crystal, space group, case, functional, remark, net magnetic moment μ [Bohr magnetons per atom], observed
Fe₅Si₇ (iron silicide), "I4mm, #107", -1% equibiaxial strain in (001), DFT (r2SCAN), -, 0.4, -
FeV₂InN (iron vanadium indium nitride), "P4/mmm, #123", all spins aligned parallel, DFT (PBEsol), -, 0.4, -
Fe3Al, I4/mmm, -, DFT (PBEsol), -, 1.4, Fe3Al (Fm-3m): saturation moment per atom = 1.3 μB
Rh-Ni-Pd compound RhNi₃Pd₂, "P4/mmm, #123", -, DFT (r2SCAN), -, 0.7, -
Co₂NiO₃ (cobalt nickel oxide), "P3̄m1, #164", -, PBEsol+SOC, not the ground state, 1.0, -
Mo-Co-Pt compound MoCoPt₂, "Pmm2, #25", UUDD spin arrangement, WC, -, 0.0, -
ThSi2-type PuSi₂, -, -, hybrid DFT (HSE06), not the ground state, 1.6, -
Mg-Ta-Co compound MgTaCo₂, "Fm3̄m, #225", -, N12, -, 0.2, -
TiMnPd6, P4/mmm, -, BEEF-vdW, -, 0.6, -
MnAl₂SnO₆ (manganese aluminum tin oxide), "R3, #146", -, vdW-DF-cx, -, 0.5, -
CuCr₂S₄ (copper chromium sulfide), "I4₁/amd, #141", "+2% (001) biaxial strain, out-of-plane dimension fixed", optB88-vdW, -, 0.7, "unstrained CuCr2S4 (spinel, Fd-3m): saturation moment per atom = 0.71 μB"
Ni-Pt compound Ni₃Pt, "P6₃/mmc, #194", in the Ni₃Fe lattice, optPBE-vdW, -, 0.5, unstrained Ni0.75Pt0.25 (alloy): saturation moment per atom = 0.44 μB